Computed values

Compound & Space group & Theory & Remark & Enthalpy of mixing ΔH_mix from the Pm-3m end members RuGe and RuZr [meV/atom] \\
\hline
Ru2ZrGe & No. 123 & HSEsol & doubtful: the cell and its end members may not have kept one structure & -133.0 \\